Computed values

ordered InSe0.75S0.25 (space group R3m), +2% biaxial strain in the (0001) plane | HSE06+D3(BJ) | calculated minimum direct band gap: 0.869 eV | elastic strain energy: 6.125 meV per atom | average of the two in-plane principal stresses (tension taken as positive): 1.736 GPa
Ti3S3Se2Te (space group R3), +2.4% uniaxial strain along [0001] | HSE06+D3(BJ) | calculated energy band gap: 0.00 eV
SrPtZn2Ga (space group Imm2) | OFR2 | mean density of states in a window of roughly ±0.2 eV centred on EF: 0.441 states/eV per atom
B19 VPt (space group Pmma), +1.6% uniaxial strain along [010], other dimensions held | HSE06 (remark: without LO-TO splitting) | highest Γ-point phonon frequency: 235 1/cm
TlAlPAs (space group R3m) | SevenNet-l3i5 (machine-learned potential) | frequency of the lowest Γ-point optical mode (negative values denote imaginary frequencies): 36.28 1/cm
Cu3Sc3SeS5 (space group P31m) | PET-OMat-S (machine-learned potential) (remark: without LO-TO splitting) | highest Γ-point phonon frequency: 387 1/cm
Y2SbTe (space group C2/m) | OFR2 | mean atomic volume: 28.6 Å³/atom
Ni5Sn (space group Cmmm) | r2SCAN | heat of formation: -0.02 eV/atom